First-principles data

GGA-PBEsol gives ordered Ga0.2Al0.8As0.6Sb0.4 in I-4m2 a hole mass (harmonic mean over directions) of 0.169 m_e, a shear modulus (Hill average) of 34.72 GPa, a Young's modulus (Hill average) of 87.94 GPa, an elastic constant C11 of 116.0 GPa and an elastic constant C12 of 25.45 GPa.
MS0 predicts that Co substituting for Fe in Fe2TlS2 in I4/mmm (1 in 10) (remark: doubtful: it includes the strain energy of another functional's geometry) has a substitution energy of -0.09 eV.
r²SCAN gives PtNi2Cu5 in I4/mmm a bulk modulus of 192 GPa.
LDA predicts that a (10-11)-oriented surface of iridium in R-3m (11.7 Å film) has a density of states within about 0.2 eV of the Fermi level of 1.273 states/eV per atom.
r²SCAN+rVV10 predicts that As incorporated on the Te sublattice (site 1 of 4) in ordered Cd0.625Hg0.375Se0.5Te0.5 in Pm (1 in 8) has a substitution energy of 1.53 eV.
GGA-PBEsol predicts that Bi substituting for Sn in SnGe2Si5 in P-42m (1 in 4) (remark: doubtful: the run may have ended in a false, metastable or unconverged electronic or spin state) has a largest spin moment on one atom of 0.000 μB.
GGA-PBEsol gives diarsenic pentasulfide in Fdd2 a mean electronic relative permittivity of 6.275 and a long-wavelength refractive index (mean over directions) of 2.505. Experimentally, As2S5 (amorphous) has a refractive index of 2.2 (at 633 nm).
r²SCAN gives VMoPt12Pd2 in I4/mmm a density of 18.65 g/cm³, a mean distance to the nearest neighbour of 2.730 Å, a lattice constant a of 5.541 Å, a lattice constant c of 15.66 Å, a mean distance from V to its 12 nearest neighbours of 2.733 Å and a mean distance from Mo to its 12 nearest neighbours of 2.742 Å.
WC gives a (010) film of Ca3PdCu (about 8 Å thick (on the ordered crystal's own axes), with Ba for the outermost Ca) a density of states within about 0.2 eV of the Fermi level of 0.524 states/eV per atom.
r²SCAN predicts that a (100)-oriented surface of AgPb2ClBr4 in C2/m (5.9 Å film) has an ionization energy of 6.11 eV.
LDA gives a neutral Mn vacancy defect in RbMnCl2Br in I4/mcm (40-atom cell) a net spin moment of the cell of 3 μB and a largest spin moment on one atom of 4.648 μB.
r²SCAN+rVV10 predicts that B1 lead monotelluride has a calculated band gap of 1.06 eV. In experiments on PbTe (Fm-3m), the band gap is 0.31 eV (rock salt, 300 K).